DFT results

- BP [F-43m], cleavage along the (111) plane, interlayer spacing 1.96 Å at the cut, B termination on one face and P on the other: PBEsol on rescaled r2SCAN geometries (remark: not checked against measurements) ideal cleavage strength (rigid separation, estimated at the opening where the r2SCAN stress peaks) 39.5 GPa
- AlSb [F-43m], cleavage along the (100) plane, interlayer spacing 1.54 Å at the cut, Al termination on one face and Sb on the other: PBEsol on rescaled r2SCAN geometries (remark: not checked against measurements) ideal cleavage strength (rigid separation, estimated at the opening where the r2SCAN stress peaks) 19.0 GPa
- InP [F-43m], cleavage along the (111) plane, interlayer spacing 2.56 Å at the cut, In termination on one face and P on the other: PBEsol on rescaled r2SCAN geometries (remark: not checked against measurements) ideal cleavage strength (rigid separation, estimated at the opening where the r2SCAN stress peaks) 15.1 GPa